Calculated properties

According to rev-vdW-DF2, the reaction Ni(tmeda)Cl2* + AlCl3* → Ni(tmeda)Cl* + AlCl4* on Al-terminated NiAl(100) (tmeda: tetramethylethylenediamine) has a breaking Ni-Cl bond distance at the TS of 3.27 Å, a TS Cl···Al distance (bond formation) of 3.71 Å, an absolute value of the transition-state imaginary frequency, frozen slab of 48 1/cm, a q_ads(TS), net Bader charge of -3.90 e and a ZPE correction to the forward barrier of -0.01 eV.
According to rev-vdW-DF2, the reaction Ni(tmeda)Cl2* + SiCl3* → Ni(tmeda)Cl* + SiCl4* on Ni/Si-terminated NiSi(010) (axes b < a < c) (tmeda: tetramethylethylenediamine) has a breaking Ni-Cl bond distance at the TS of 2.73 Å, a TS Cl···Si distance (bond formation) of 2.23 Å, an absolute value of the transition-state imaginary frequency, frozen slab of 91 1/cm, a q_ads(TS), net Bader charge of -0.48 e and a ZPE correction to the forward barrier of 0.00 eV.